amorphous InGaZnO4 of low density (4.75 g/cm³), hydroxyl's O at interstitial H (charge -1; with two electrons trapped on metals)
functional: HSE06 on r2SCAN geometries
remark: such values missed their lab check; a learned potential made the glass; some sites may ionize in a larger cell; some sites aren't minima in HSE06; some sites include a lasting rearrangement of the glass; most sites are probably less stable than at charge +1
34-site mean of the magnitude of C_Q = eQV_zz/h for O-17: 6.16 MHz
smallest absolute ¹⁷O quadrupole coupling constant C_Q among 34 sites: 4.14 MHz
unsigned ¹⁷O QCC (C_Q), max. over 34 sites: 7.87 MHz
1σ spread in the magnitude of C_Q(¹⁷O) across 34 sites: 0.81 MHz

amorphous InZnO_x (In/Zn = 1/1), O atom (of those within 4 Å) whose 1s level changes most at an O vacancy (charge +2)
functional: r²SCAN
remark: such values missed their lab check; a learned potential made the glass; some sites aren't minima in HSE06; some sites include a lasting rearrangement of the glass
average magnitude of C_Q = e²qQ/h for ¹⁷O over the 8 sites with a bonding environment of 3 In and 1 Zn: 2.41 MHz
average magnitude of C_Q = e²qQ/h for ¹⁷O over the 6 sites with a bonding environment of 1 In and 3 Zn: 2.78 MHz